At the PBEsol level, an isolated Sn adatom on the bare MgO(100) surface (unreacted with the surface) (remark: the same calculation in r2SCAN+rVV10 missed its lab check; the program warned about an electronic state) shows a single-atom adsorption strength relative to the gas-phase atom (higher = more strongly bound) of 1.40 eV. At the r2SCAN level, a Zn atom (bonded to 5 O; 2.82 Å from the defect) at interstitial H (charge +1; as a hydroxyl; nearest metals Ga at 2.3 Å, Zn at 2.5 Å, Ga at 2.5 Å, Ga at 2.5 Å and Zn at 2.8 Å) in amorphous InGaZnO_x (In/Ga/Zn molar ratio 1/4/1) (remark: such values missed their lab check; a learned potential made the glass) shows a nuclear quadrupole coupling constant C_Q of ⁶⁷Zn of -16.9 MHz and an EFG asymmetry parameter η of 0.68. According to ωB97X-D3(BJ), gaseous Mo(OMe)4⁻ (quartet, anion of: tetramethoxomolybdenum) (remark: a ground state's spin is unsure) has a Mo partial atomic charge (Hirshfeld) of 0.64 e, a Hirshfeld charge on each methoxy ligand of -0.41 e, a Hirshfeld spin population on the Mo atom of 2.62 and a ρ_spin(Hirshfeld) per OMe ligand of 0.09. At the RPBE//r2SCAN+rVV10 level, the etch step *InF + *O + HF(g) + H2O(g) → *InF-F + *O-H + H2O(g) (HF splitting its H-F bond over InF and O, with H2O as the proton's relay) on fluorinated bixbyite In2O3(111) slab with a bridging F surface density of 3.4 nm⁻² (at a site with one In that starts bonded to O at 2.15, O at 2.16, O at 2.20, O at 2.25, O at 2.27 and F at 2.28 Å, 1.78 nm² cell) (remark: not checked against measurements; no saddle was found; other bonds change too; the barrier from the intact adsorbed state is unknown; the path is probably at a poor site) shows a maximum energy increase from any state to any later state along the reaction path, counting desorption of 0.26 eV. At the r2SCAN with HSE06 band edges + a polaron self-interaction correction level, substitutional Mo on the Ti site (Mo(Ti)) in tausonite (STO) (remark: less sure for a partly filled d or f shell; a charge may not be stable; the host's gap is unsure) shows a (+1/+2) defect level above the top of the valence band of 2.56 eV and a (+1/+2) defect level below the bottom of the conduction band of 0.77 eV. At the RPBE level, WSi2 (C11b), (107)[010] symmetric tilt grain boundary (remark: not checked against measurements) shows a work of separation into two free surfaces of 2.68 J/m². According to transition-state theory with Eckart tunneling on PW6B95-D3(BJ)//ωB97X-D3(BJ), the gas-phase ligand exchange Ti(N(CH3)2)4 + Si2H6 → TiH(N(CH3)2)3 + CH3N(CH3)SiH2SiH3 (remark: not checked against measurements) has a log₁₀[k∞(100 °C)/(cm³ molec⁻¹ s⁻¹)] of -21.4, a log₁₀[k∞(200 °C)/(cm³ molec⁻¹ s⁻¹)] of -20.1, a log₁₀[k∞(300 °C)/(cm³ molec⁻¹ s⁻¹)] of -19.3 and a log₁₀[k∞(400 °C)/(cm³ molec⁻¹ s⁻¹)] of -18.7. At the r2SCAN with HSE06 band edges + a polaron self-interaction correction level, substitutional W on the C site (W(C)) in 3C-silicon carbide shows a zero-phonon energy for hole capture at a centre of charge +1 of 1.23 eV, a dFC (hole capture, initial charge state +1) of 0.34 eV, an average phonon energy for hole capture in charge state +1 of 65 meV, a lower bound on the Huang–Rhys factor S for hole capture in charge state +1 of 5.3, a classical energy barrier for hole capture by multiphonon emission at charge +1 of 0.58 eV and a PL FWHM (300 K, hole capture, initial charge +1) of 0.38 eV. According to HSE06 at r2SCAN's lattice, a defect pair of substitutional C on the O site and substitutional N on the O site (C(O)–N(O)) in beta-gallium(III) oxide (C2/m, No. 12) (charge -1, at a 3-fold site of O, C1 but nearly Cs symmetry, local vibrational mode: the highest of 2) (remark: its lab check passed, but had no case like this; may lie within the host's longitudinal optical band) has a vibrational frequency in the harmonic approximation of 834 cm⁻¹. According to RPBE//rev-vdW-DF2, cyclo[C(CHCH3)CHCHCHCH]* on Ru/Si-terminated CsCl-type RuSi(110) (remark: the same calculation in rev-vdW-DF2 missed its lab check) has an adsorbate binding energy (negative = attractive) of -0.13 eV and an energy of formation from CH4(g) and H2(g) of 8.90 eV. According to r2SCAN-D4//ωB97X-D3(BJ), the electron-induced ion-pair dissociation of gaseous SnCl4(PH3) into PH3⁺ and SnCl4⁻ (remark: not checked against measurements) has a thermodynamic threshold energy at 0 K of 7.22 eV. At the r2SCAN + dilute-defect thermodynamics level, a Mo antisite on the Si site (Mo(Si)) in trimolybdenum silicide (Pm-3n, No. 223) (remark: not checked against measurements) shows a low-temperature effective formation energy at exact stoichiometry of 1.95 eV.